Computed values

We ran r²SCAN with HSE06 band edges on K_{Ba} in orthorhombic Ba4B2ON4 (Cmce, #64) (8f position, fractional coordinates 0, 0.19, 0.31, synthesis conditions most favouring the defect) (remark: further charges may be stable) and found that its formation energy ΔE_f with the Fermi level at the center of the bandgap is 0.78 eV.